Compound	Theory	Result
tetragonal ZnGeP2(100)/orthorhombic perovskite NaMgF3(010)	r²SCAN+rVV10	interfacial work of separation 0.493 J m-2; shortest interatomic distance across the interface 2.00 Å; interface dipole Δ 0.321 eV
cubic BP(110)/tetragonal HgCdTe2(112) [zincblende (110)] heterojunction, fit 3	r²SCAN+rVV10 with HSE06 band edges	valence band offset (BP relative to HgCdTe2) -0.198 eV; conduction band offset (BP relative to HgCdTe2) 1.32 eV